Q: What does rev-vdW-DF2//r2SCAN+rVV10 give for the etch step (*CH2)SiF2(CH3) + HF(g) + NH3(g) → *CH3 + NH3(g) + SiF3(CH3)(g) (HF breaking the last Si-C back bond, with NH3 as the proton's relay) on α-cristobalite SiO2(101) with 4.9 single silanols per nm² (1.63 nm² cell) (remark: r2SCAN+rVV10 missed its lab check on barriers; a higher saddle may lie on the way; a proton is already shared or passed in the adsorbed state; the saddle covers only a later part of the step)?
A: The activation barrier (from the adsorbed state) is 1.71 eV.